Calculated properties

At the harmonic transition-state theory on r2SCAN+rVV10//rev-vdW-DF2 level, the reaction MoH2(cyclo[C(CH2CH2)CHCHCHCH])(EtCp)* → MoH2(EtCp)* + cyclo[C(CH2CH2)CHCHCHCH]* on Mo(110) (remark: the same calculation in rev-vdW-DF2 missed its lab check on barriers) shows a log10 kf(200 °C) in s⁻¹ of 10.4, a log10 kf(300 °C) in s⁻¹ of 10.9, a log10 kf(400 °C) in s⁻¹ of 11.2 and a log₁₀(k_−1/s⁻¹), reverse step, per site with θ = 1 for each reacting adsorbate, T = 300 °C of 5.8.
According to harmonic transition-state theory on rev-vdW-DF2, the reaction Ru(CH2CHCHCH2)(PhEt)* → Ru(CH2CHCHCH2)* + PhEt* on Ru(0001) precovered with 7.5 NH per nm² (1.59 nm² cell, PhEt: ethylbenzene) (remark: this method missed its lab check on clean surfaces' barriers; the saddle is mainly another motion than the bond's breaking; may be too fast, as any rise to the separated fragments isn't counted) has a log10 kf(200 °C) in s⁻¹ of 9.0, a log10 kf(300 °C) in s⁻¹ of 9.8, a log10 kf(400 °C) in s⁻¹ of 10.3 and a decadic logarithm of the reactive sticking coefficient at 300 °C in the absence of blocking by the layer of -0.3.
At the harmonic transition-state theory on RPBE//rev-vdW-DF2 level, Al(C2H5)Cl* dissociation into AlCl* and C2H5* on the Al/Co-terminated CoAl(110) surface shows a log10 kf(200 °C) in s⁻¹ of 6.8, a log10 kf(300 °C) in s⁻¹ of 7.6, a log10 kf(400 °C) in s⁻¹ of 8.2 and a log₁₀(k_−1/s⁻¹), reverse step, per site with θ = 1 for each reacting adsorbate, T = 300 °C of 7.7.
At the harmonic transition-state theory on RPBE//rev-vdW-DF2 level, SiCl2N(C(CH3)(NCH(CH3)2))(CH(CH3)2)* → iPr-amd* + SiCl2* on the Co/Si-terminated CoSi2(110) surface (iPr-amd: N,N'-diisopropylacetamidinate) shows a log10 kf(200 °C) in s⁻¹ of 10.7, a log10 kf(300 °C) in s⁻¹ of 11.2, a log10 kf(400 °C) in s⁻¹ of 11.5 and a log₁₀(k_−1/s⁻¹), reverse step, per site with θ = 1 for each reacting adsorbate, T = 300 °C of 2.7.
At the harmonic transition-state theory on RPBE//rev-vdW-DF2 level, Co(CO)4(a) → Co(CO)3(a) + CO(a) on the cobalt (0001) surface (remark: a ligand is bound by another atom than usual; it probably has a faster way to split; further bonds break past the saddle) shows a log10 kf(200 °C) in s⁻¹ of 12.6, a log10 kf(300 °C) in s⁻¹ of 12.8, a log10 kf(400 °C) in s⁻¹ of 12.9 and a log₁₀(k_−1/s⁻¹), reverse step, per site with θ = 1 for each reacting adsorbate, T = 300 °C of 7.4.
At the harmonic transition-state theory on rev-vdW-DF2 level, the reaction CH3OH* → CH3* + OH* on Rh(111) precovered with 6.0 Cl per nm² (1.01 nm² cell) (remark: this method missed its lab check on clean surfaces' barriers) shows a log10 kf(200 °C) in s⁻¹ of -6.0, a log10 kf(300 °C) in s⁻¹ of -2.8, a log10 kf(400 °C) in s⁻¹ of -0.6, a log₁₀(k_−1/s⁻¹), reverse step, per site with θ = 1 for each reacting adsorbate, T = 300 °C of -0.9 and a decadic logarithm of the reactive sticking coefficient at 300 °C in the absence of blocking by the layer of -13.4.
According to harmonic transition-state theory on r2SCAN+rVV10//rev-vdW-DF2, the reaction Ir(hfac)(CO)* → Ir(CO)* + hfac* on Ir(111) (hfac: hexafluoroacetylacetonate) (remark: the same calculation in rev-vdW-DF2 missed its lab check on barriers; DFT didn't follow the whole path) has a log10 kf(200 °C) in s⁻¹ of 5.9, a log10 kf(300 °C) in s⁻¹ of 7.1, a log10 kf(400 °C) in s⁻¹ of 7.9 and a log₁₀(k_−1/s⁻¹), reverse step, per site with θ = 1 for each reacting adsorbate, T = 300 °C of 8.7.
According to harmonic transition-state theory on rev-vdW-DF2, Ti(NH)Br3(ads) → Ti(NH)Br2(ads) + Br(ads) on TiN(100) with mixed N/Ti termination (remark: this method missed its lab check on barriers) has a log10 kf(200 °C) in s⁻¹ of 6.0, a log10 kf(300 °C) in s⁻¹ of 7.2, a log10 kf(400 °C) in s⁻¹ of 8.0 and a log₁₀(k_−1/s⁻¹), reverse step, per site with θ = 1 for each reacting adsorbate, T = 300 °C of 10.2.
According to harmonic transition-state theory on rev-vdW-DF2, the reaction SiI2* → SiI* + I* on Ni-terminated δ-Ni2Si(100) (axes b < a < c) (remark: this method missed its lab check on barriers; a bond is so stretched that an adsorbate may be little more than its pieces; the saddle has no imaginary mode on a rigid slab) has a log10 kf(200 °C) in s⁻¹ of 12.1, a log10 kf(300 °C) in s⁻¹ of 12.1, a log10 kf(400 °C) in s⁻¹ of 12.1 and a log₁₀(k_−1/s⁻¹), reverse step, per site with θ = 1 for each reacting adsorbate, T = 300 °C of 8.9.
At the harmonic transition-state theory on RPBE//rev-vdW-DF2 level, the reaction HI* → H* + I* on Ni/Si-terminated NiSi(010) (axes b < a < c) (remark: no saddle was found on the path) shows a log10 kf(200 °C) in s⁻¹ of 13.0, a log10 kf(300 °C) in s⁻¹ of 13.1, a log10 kf(400 °C) in s⁻¹ of 13.1, a log₁₀(k_−1/s⁻¹), reverse step, per site with θ = 1 for each reacting adsorbate, T = 300 °C of 0.9 and a base-10 logarithm of the reactive sticking coefficient at 300 °C of -2.7.
At the harmonic transition-state theory on optB88-vdW//rev-vdW-DF2 level, the elementary step CHCC* → CH* + C2* on θ-CuAl2(001) with Al termination (remark: the same calculation in rev-vdW-DF2 missed its lab check on barriers; the surface itself rearranges) shows a log10 kf(200 °C) in s⁻¹ of -0.8, a log10 kf(300 °C) in s⁻¹ of 1.6 and a log10 kf(400 °C) in s⁻¹ of 3.3.
At the harmonic transition-state theory on RPBE//rev-vdW-DF2 level, the reaction cyclo[C(CC)CCHCHCH]* → cyclo[CCCHCHCH]* + C2* on Al/Ir-terminated IrAl(110) (remark: a much lower path may exist) shows a log10 kf(200 °C) in s⁻¹ of -4.0, a log10 kf(300 °C) in s⁻¹ of -1.0, a log10 kf(400 °C) in s⁻¹ of 1.1 and a log₁₀(k_−1/s⁻¹), reverse step, per site with θ = 1 for each reacting adsorbate, T = 300 °C of 0.5.
According to harmonic transition-state theory on optB88-vdW//rev-vdW-DF2, the surface reaction SiH3SiH2SiH2* → SiH2SiH2* + SiH3* on the Si termination of TiSi(210) indexed with b < c < a (remark: the same calculation in rev-vdW-DF2 missed its lab check on barriers; an adsorbate has partly split) has a log10 kf(200 °C) in s⁻¹ of 7.4, a log10 kf(300 °C) in s⁻¹ of 8.4 and a log10 kf(400 °C) in s⁻¹ of 9.1.
At the harmonic transition-state theory on RPBE//rev-vdW-DF2 level, the reaction Ni(tmeda)* → Ni(CH3N(CH3)CH2CHN(CH3)CH3)* + H* on Al/Ni-terminated NiAl(110) (tmeda: tetramethylethylenediamine) (remark: the barrier may be too low, as DFT didn't follow the whole path) shows a log10 kf(200 °C) in s⁻¹ of 4.0, a log10 kf(300 °C) in s⁻¹ of 5.7, a log10 kf(400 °C) in s⁻¹ of 6.9 and a log₁₀(k_−1/s⁻¹), reverse step, per site with θ = 1 for each reacting adsorbate, T = 300 °C of 9.5.